Calculations on an O atom (bonded to C and Si; one of 3 alike) of intact adsorbed (3-aminopropyl)triethoxysilane on Ru(0001), with a full layer of H in fcc hollows (coverage 0.63 per nm²) with PBEsol ΔSCF on r2SCAN+rVV10 geometries (remark: not checked against measurements; at best metastable, as a reacted form is lower; the hole is probably overscreened in this small cell) yield a core-level O 1s binding-energy shift (relative to O bonded to C and Si in gaseous APTES, after adding the adsorbate-free surface's work function) of 0.36 eV.
With DFT (r2SCAN), we obtain for interstitial O near the interface of amorphous ZrO2 on amorphous Al2O3 (2.7 Å into the amorphous ZrO2 from interface 1, bonded to 1 Al + 1 O at charge +2, bonded to 3 Al at charge -2) (remark: one site in one model; the glass itself may hold the carrier; includes a wider rearrangement of the stack; the defect moves or rebonds away from this site; not converged with the cell's size; its depth differs with its charge; the same calculation in HSE06 missed its lab check) an E(0/-2) − E_V, with E_V of amorphous ZrO2 of 0.99 eV.
With rev-vdW-DF2, we obtain for the reaction Ni(CH2CHCH2)(Cp)* → Ni(Cp)* + CH2CHCH2* on Ni/Si-terminated NiSi(010) (axes b < a < c) (remark: this method puts whole depositions too far uphill) an energy of reaction with all species adsorbed separately of -1.55 eV.
Calculations on the point defect Br_O in wurtzite ZnO (charge state +1) with DFT (r2SCAN) yield an off-centre shift of bromine relative to the lattice site of 0.07 Å.
Calculations on a Zn atom (neighbours O at 1.83, 1.86 and 1.91 Å; nearest metal Ga at 2.94 Å; 2.4 Å from the defect) at an O vacancy (charge +2; the missing O was bonded to 4 Zn; nearest metals Zn at 2.3 Å, Zn at 2.4 Å, Zn at 2.4 Å, Zn at 3.3 Å and Zn at 3.4 Å) in InGaZnO4 in the amorphous state with r2SCAN ΔSCF (remark: not checked against measurements; a learned potential made the glass; without the cell's charged background, about 0.2 eV higher per unit of positive charge) yield a Zn 2p core-level shift (CLS) from the mean Zn binding energy in the pristine film of 0.47 eV.
Calculations on the band of the antisymmetric N-H stretch of weakly hydrogen-bonded NH2 bonded to Hf and Si (one mode per cell) at the reacting site after the step N-H* + HfCl4 → N-HfCl3* + HCl on β-Si3N4(0001) with 6.0 NH2/nm² and 6.0 NH/nm² (A_cell = 1.5 nm²) with DFT (PBEsol) (remark: such values missed their lab check in r2SCAN+rVV10; the product may have lower forms) yield a wave number (harmonic) of 3452 1/cm.
Calculations on TaBr5* → TaBr4* + Br* on H-precovered, Al-terminated Al3Ta(110) (17.2 H/nm²) (lateral cell area: 1.4 nm²) with RPBE//rev-vdW-DF2 (remark: the saddle has no imaginary mode on a rigid slab; the surface itself rearranges; the layer rearranges into a higher form than its reference, and a lower one may exist; the search may have missed a lower arrangement of the layer; may include a further rebuilding of the surface; any barrier to entering the layer is left out; the saddle is mainly another motion than the bond's breaking) yield a transition-state energy referenced to the vapour-phase reactant of 0.26 eV.
Calculations on randomly placed S atoms on Al sites in Al (space group Fm-3m) (12.0 per 100 lattice sites) with DFT (PBEsol) (remark: the lattice partly rebuilt itself on relaxing; a cell changed shape, which a film might not allow) yield a g(E_F), electronic density of states per atom at the Fermi level of 0.37 states/(eV atom).
With RPBE//rev-vdW-DF2, we obtain for the reaction SiH(CH3)3* → Si(CH3)3* + H* on Ir(111) precovered with 7.8 CH3 per nm² (1.03 nm² cell) (remark: the barrier may be too high, as the path starts above the reactants' lowest state; the layer rearranges into a higher form than its reference, and a lower one may exist; the reactant is unbound in this method, so this means little) an E_a from the adsorbed reactant of 2.98 eV.
With r2SCAN+rVV10, we obtain for the reaction O(surface) + Cl2(g) → 2 Cl(surface) + 1/2 O2(g) on initially bare tetragonal SrTiO3(001), TiO2-ended, after replacing 0.8 O per nm² by 2 Cl each (1.21 nm² cell) (remark: not checked against measurements) an average reaction energy from zero to this coverage of -1.54 eV.
Calculations on interstitial H in amorphous In-Si-Zn oxide (In:Si:Zn = 3:1:2) (145-atom sample no. 2, Fermi level at the conduction band minimum, against ½H2) with HSE06 (relaxed in HSE06) (remark: a learned potential made the glass; not checked against measurements; includes a lasting rearrangement of the glass) yield an E_form at the most stable site (OH beside 2 trapped e⁻, q = -1) of 0.04 eV.
Calculations on an O atom (bonded to 4 In at 2.09 to 2.36 Å) in amorphous indium-gallium oxide (3:1 In:Ga) (pristine, quenched model 8) with HSE06 on r2SCAN geometries (remark: such values missed their lab check; a learned potential made the glass) yield a C_Q(¹⁷O) of -2.49 MHz.
Calculations on gaseous RuCl4 (name: ruthenium tetrachloride) with G0W0@ωB97X-D3(BJ)//ωB97X-D3(BJ) (remark: not checked against measurements; a ground state's spin is unsure) yield an ionization energy of occupied level 1, counted from the highest, degenerate levels grouped of 9.9 eV, an ionization energy of occupied level 2, counted from the highest, degenerate levels grouped of 12.0 eV, an ionization energy of occupied level 3, counted from the highest, degenerate levels grouped of 12.9 eV, an ionization energy of occupied level 4, counted from the highest, degenerate levels grouped of 13.9 eV, an ionization energy of occupied level 5, counted from the highest, degenerate levels grouped of 14.3 eV and an ionization energy of occupied level 6, counted from the highest, degenerate levels grouped of 14.5 eV.
Calculations on boron-vacancy-assisted migration of boron-site zirconium in BN (space group No. 216) (path: the lowest for long-range travel, charge -2) with DFT (r2SCAN) (remark: not checked against measurements) yield a migration energy ΔE_m of 5.15 eV, a migration volume (positive if pressure raises the barrier) of 1.4 Å^3, a lowest slope of migration energy vs. tensile biaxial strain in the (001) plane among hop orientations of -162 meV/%, a biaxial strain sensitivity of the activation energy for migration, (001) plane, tension positive, signed maximum over orientations of 161 meV/%, a lowest (signed) strain coefficient of the migration energy among orientations, under uniaxial tension along [110] of -229 meV/% and a maximum strain derivative of the migration barrier over orientations, uniaxial stress along [110] (tensile strain positive) of 206 meV/%.
Calculations on substitutional Ni on the Ga site at the Ga core of the undissociated 60° dislocation in GaAs (space group No. 216) (Burgers vector 1/2⟨110⟩, line along ⟨110⟩, glide plane (111), core structure: glide set, with a 5/7 ring and a single period, one defect per 16.0 Å of line) with HSE06 on r2SCAN geometries (remark: the same calculation in r2SCAN missed its lab check in Si) yield a defect–dislocation binding energy for q = 0, positive for attraction of 1.15 eV.
Calculations on a bilayer of GaSe-type In2SSe (S-In-In-Se from the bottom) midway between AbbA BccB and AbbA CaaC stacking (sites lettered from the bottom, anions in capitals) with HSE06-D3(BJ) on r2SCAN+rVV10 geometries (remark: not checked against measurements) yield a Δφ (electrostatic potential in vacuum, above minus below) of 355.6 mV.